Simulation summary

a-Co74B21Cr5
functional: DFT-r2SCAN
remark: a learned potential made the glass; this method failed its lab check
vibrational thermal conductivity at 300 K: 0.93 W/(m K)